compound & symmetry & case & method & ionisation energy of the Sb donor (E_CBM − ED) from HSE06 [eV] & acceptor transition level of the defect above the valence band maximum (HSE06) [eV] & deepest defect energy level above the VBM or below the CBM, whichever is closer (DFT-HSE06) [eV] \\
\hline
tetragonal Al2As4CdSi & I-4 & Sb at the Si position (SbSi) & the study of a defect in HSE06 (with r2SCAN+rVV10's lattice and size correction) & 0.43 & 1.57 & 0.43 \\